Computed values

SrCoRhGe2 [I-4m2, No. 119] / r2SCAN / elastic constant (C11): 171 GPa / elastic constant (C12): 50.3 GPa / elastic constant (C13): 52.4 GPa / elastic constant (C33): 91.3 GPa / elastic constant (C44): 65.5 GPa / elastic constant (C66): 72.1 GPa
Hf7SiO16 [P-1] / r2SCAN / elastic constant (C24): -37.0 GPa / elastic constant (C25): 14.7 GPa / elastic constant (C26): 0.0 GPa / elastic constant (C34): -16.6 GPa / elastic constant (C35): 8.5 GPa / elastic constant (C36): 11.5 GPa
La2AuAs2O [C2/m, No. 12] / r2SCAN (remark: elastically unstable) / elastic constant (C11): 109 GPa / elastic constant (C12): 52.2 GPa / elastic constant (C13): 39.6 GPa / elastic constant (C22): 173 GPa / elastic constant (C23): 68.3 GPa / elastic constant (C33): 169 GPa
FeSi2O6 [C2/c, No. 15] / r²SCAN+U+rVV10 / elastic constant (C46): -1.2 GPa
CuAsF6 [P-31c, No. 163] / r2SCAN / elastic constant (C11): 35.9 GPa / elastic constant (C12): 11.1 GPa / elastic constant (C13): 16.2 GPa / elastic constant (C33): 61.2 GPa / elastic constant (C44): 10.2 GPa / elastic constant (C15): -3.6 GPa
Ta3N5 [Cmcm] / r2SCAN / elastic constant (C11): 420 GPa / elastic constant (C12): 219 GPa / elastic constant (C13): 178 GPa / elastic constant (C22): 430 GPa / elastic constant (C23): 137 GPa / elastic constant (C33): 423 GPa
Ca6RhPd5 [Cmmm, No. 65] / r2SCAN / elastic constant (C11): 97.0 GPa / elastic constant (C12): 38.5 GPa / elastic constant (C13): 54.8 GPa / elastic constant (C22): 96.5 GPa / elastic constant (C23): 55.5 GPa / elastic constant (C33): 82.5 GPa
Mo2Rh5Pt [Amm2] / r2SCAN / elastic constant (C44): 141 GPa / elastic constant (C55): 112 GPa / elastic constant (C66): 113 GPa